At the DFT (r2SCAN) level, Ar at the Σ7 symmetric tilt grain boundary of bcc Mo with boundary plane (321) and tilt axis [-111] (0.93 nm² per solute atom) (remark: not checked against measurements) shows a segregation energy to the free surface, referenced to a substitutional solute in bulk Mo, without solute migration to another surface site after cleavage (negative favours segregation) of -6.90 eV.

At the DFT (r2SCAN) level, an O atom (neighbours Zn at 1.90 Å (which has 4 O), Zn at 1.91 Å (4 O), Zn at 1.92 Å (4 O); 2.16 Å from the defect) at an O vacancy (charge 0; the missing O was bonded to 2 In and 2 Zn; nearest metals Zn at 2.1 Å, Zn at 2.2 Å, In at 2.3 Å, In at 2.6 Å and Zn at 3.3 Å) in non-crystalline In-Zn oxide of metal composition In:Zn = 1:2 (remark: such values missed their lab check; a learned potential made the glass) shows a NQCC C_Q for ¹⁷O of 4.62 MHz and a quadrupolar asymmetry parameter η_Q of 0.21.

According to HSE06 ΔSCF on r2SCAN+rVV10 geometries, a surface O atom (bonded to H and Hf, and to Ga of the adsorbate; 0.1 Å above the adsorbate-free surface's top heavy atom) beside the adsorbed product of the step O-H* + GaEt3 → O-GaEt2* + C2H6 on OH-terminated m-HfO2(-111) (terminal OH: 2.3 nm⁻², bridging OH: 2.3 nm⁻²) (0.76 nm⁻² coverage) (remark: its lab check passed, but had no case like this; the product may have lower forms) has a binding energy E_b of the oxygen 1s level with respect to the vacuum level of the surface without adsorbates (calibrated to one measured line) of 536.77 eV and an E_B(O 1s) − E_B(substrate O 1s) of 1.57 eV.

At the r2SCAN+rVV10 level, the band of the rock of CH3 bonded to Si (mixed with the antisymmetric Si-C stretch of CH3 bonded to Si; the 3rd highest in wavenumber of 4 such; one mode per cell) at the reacting site after the step SiMe3Cl → SiMe3* + Cl* on bare (0001) surface of α-Al2O3 (1.4 nm² supercell) (remark: not checked against measurements; other bonds also changed, which the equation doesn't show; the product may have lower forms) shows a per-cell infrared absorption intensity for light polarized normal to the surface of 1.7 km/mol.

According to harmonic transition-state theory on RPBE//rev-vdW-DF2, Si3H8* dissociation to SiH3SiH2* and SiH3* on Si-precovered, Si-terminated NiSi2(111) (15.6 added atoms/nm²) (1.15 nm² surface supercell) (remark: the reactant is unbound in this method, so this means little) has a log10 k_fwd (s⁻¹) at 200 °C of -1.4, a log10 k_fwd (s⁻¹) at 300 °C of 0.9 and a log10 k_fwd (s⁻¹) at 400 °C of 2.6.

At the r2SCAN+rVV10 level, a surface O atom (bonded to H and Zn, and to Sn of the adsorbate; donating an H bond to O; 0.6 Å above the adsorbate-free surface's top heavy atom) beside the adsorbed product of the step O-SnMe(NMe2)2* + H2O → O-SnMe(NMe2)(OH)* + HNMe2 (earlier: SnMe(NMe2)3 binds at O-H and loses NMe2 as HNMe2) on hydroxyl-covered wurtzite-type ZnO(0001) bearing 5.6 bridge-bonded OH groups per square nanometer (0.92 nm⁻² coverage) (remark: the slab has an unscreened polarization field; the product may have lower forms) shows a d_O-H of 0.98 Å, a d_O-Zn of 2.04 Å, an oxygen–tin bond distance to the adsorbate of 2.13 Å and a H···O distance of the donated hydrogen bond of 1.94 Å.

At the ωB97X-D3(BJ) level, the transition state of the gas-phase ligand exchange Rh(C2H4)2(acac) + SiH2Cl2 → Rh(C2H4)2Cl + SiH2ClOC(CH3)(CHC(CH3)(O)) (singlet path; acac: acetylacetonate) shows a breaking Rh–O bond length of 2.12 Å, an order of the breaking rhodium-oxygen bond from Mayer analysis of 0.34, a breaking Si–Cl bond length of 2.29 Å, an order of the breaking silicon-chlorine bond from Mayer analysis of 0.73, a forming Rh–Cl bond length of 2.47 Å and a Mayer bond order of the incipient Rh···Cl bond of 0.47.

At the r2SCAN+rVV10 level, a single Mo adatom on monolayer h-BN under 3% of biaxial tension (remark: this method missed its lab check on metal adatoms) shows an atomic adsorption energy with respect to the isolated atom (negative means binding) of -0.262 eV.

At the harmonic transition-state theory on rev-vdW-DF2 level, cyclo[C(CH2CH)CHCHCHCH]* + * → cyclo[C(CH2C)CHCHCHCH]* + H* over Ir(100) (remark: this method missed its lab check on barriers) shows a log10 k_fwd (s⁻¹) at 200 °C of 7.3, a log10 k_fwd (s⁻¹) at 300 °C of 8.3, a log10 k_fwd (s⁻¹) at 400 °C of 9.1 and a log10 of the site-normalized backward rate constant in s⁻¹ at unit coverages, 300 °C of 6.0.

At the r2SCAN with semicore states level, a Zn atom (bonded to 4 O at 1.96 to 2.01 Å) in amorphous Ga-Zn oxide (Ga:Zn = 1:5) (defect-free, quenched sample 6) (remark: such values missed their lab check; a learned potential made the glass; the sign means little, as η is near 1) shows a ⁶⁷Zn C_Q of 11.4 MHz.

According to ωB97M-V/SMD//B3LYP-D4, the aqueous oxidation of the Si-H bond of Si-H on the dimer of a nine-atom cage cut from Si(100) and capped with H (a cluster model of silicon) by H2O2 with HF (3 additional explicit water molecules, 1 M preassociated etchant, single-step oxidation) (remark: this method missed its lab check; the change with temperature is unreliable) has an effective activation Gibbs energy at 80 °C (maximum rise above the lowest preceding minimum, reactants included) of 148.7 kJ/mol and a common logarithm of the transition-state theory (TST) rate per bond per second with 1 molar pre-associated etchant at 80 °C of -9.1.

According to r2SCAN-D4//rev-vdW-DF2, HgI2 as a crystalline solid (layer structure, SG I41/amd, 8 f.u./primitive cell) (remark: the same calculation in rev-vdW-DF2 missed its lab check on differences between like compounds; melting and decomposition are ignored) has a log10(p_vap/Pa) at 25 °C of 0.3, a log10(p_vap/Pa) at 75 °C of 2.1, a log10(p_vap/Pa) at 125 °C of 3.4, a log10(p_vap/Pa) at 175 °C of 4.5 and a sublimation temperature at 1 Torr vapor pressure of 350 K.